formula  space group  functional  cell volume per atom [Å³/atom]
InSbSe  Pnma  r2SCAN  30.8
Ag2MgSiTe4  I-4  r²SCAN+rVV10  30.8
Cu2HgGeTe2S2  C2  r²SCAN+rVV10  23.6
vanadium nitride (V₈N)  C2/m, monoclinic  r2SCAN  12.5
OsSbTe  P2₁/c, monoclinic  r²SCANh  22.2
Pb2BiAsTe2  C2/c  r²SCAN+rVV10  31.3
Ca₃Pd₂Zn₃ intermetallic  Cmcm, orthorhombic  r2SCAN  21.6
CdAlAsSe  R3m, rhombohedral  LDA  24.4